Simulation summary

Formula & Symmetry & System & Theory & Remark & Result \\
\hline
tetragonal intermetallic Co4ZnIn3 & P4/mmm, tetragonal & - & HISS & - & volume per atom 13.6 Å³ per atom \\
monoclinic ordered Rb0.4Na0.6Br & C2/m, monoclinic & +0.5% uniaxial strain along [001] & WC & - & calculated direct gap Eg,dir 3.997 eV \\
cubic ordered Hf0.5Zr0.5Fe2 & F-43m, cubic & +2% uniaxial strain along [001], other dimensions held & GAM & - & electronic density of states near the Fermi level (within about 0.2 eV) 0.551 states/eV per atom; spin polarisation near the Fermi level -0.89 %; maximum spin magnetic moment on a single atom 2.256 μ_B \\
rhombohedral BaAu2Si (barium gold silicide) & R3m, rhombohedral & - & DFT-HSE06 & - & calculated energy band gap 0.00 eV \\
trigonal In2Al4As3P3 & P3m1, trigonal & +0.75% biaxial strain in the (0001) plane & DFT-r2SCAN & - & orientationally averaged effective hole mass (harmonic average) 0.295 m_0; strain energy per atom 1.325 meV atom⁻¹; mean in-plane stress (negative in compression) 1.212 GPa \\
FeIr2Zn & P4/mmm & +3% biaxial strain in the (001) plane & PBEsol+DMFT & - & largest paramagnetic-state d-shell local moment at long times 1.819 μ_B; largest instantaneous d-shell magnetic moment 2.380 μ_B; quasi-particle mass in units of the bare band mass 3.173 \\
PbO2 & Pnma & +0.75% biaxial strain in the (010) plane & AM05 & doubtful: the average over energy may be far from the value at the Fermi level itself, and can even change the other way & electronic density of states near the Fermi level (within about 0.4 eV) 0.565 states/eV per atom \\
monoclinic ordered ZnS0.25Se0.75 & Pm, monoclinic & - & PET-MAD-S 1.6 (machine-learned potential) & - & volume per atom 22.0 Å³ per atom \\
tetragonal In4Bi3Sb (indium bismuth antimonide) & I4mm, tetragonal & - & DFT-PBEsol & - & incompressibility 41 GPa \\
rhombohedral Ge3Sc2Se3Te3 & R3m, rhombohedral & +1.2% biaxial strain in the (0001) plane & r2SCAN+rVV10 & - & electronic density of states near the Fermi level (within about 0.4 eV) 0.221 states/eV per atom; strain energy per atom 2.237 meV atom⁻¹; mean in-plane stress (negative in compression) 1.141 GPa \\
tetragonal intermetallic Fe2PtPdNi4 & P4/mmm, tetragonal & - & PBEsol+SOC & - & electronic density of states near the Fermi level (within about 0.2 eV) 0.808 states/eV per atom; maximum spin magnetic moment on a single atom 3.011 μ_B; largest absolute orbital contribution to an atom's magnetic moment 0.075 μ_B \\
Y2C3N6 & R-3c & +1.2% biaxial strain in the (0001) plane & DFT-HSE06 & - & volume per atom 16.5 Å³ per atom \\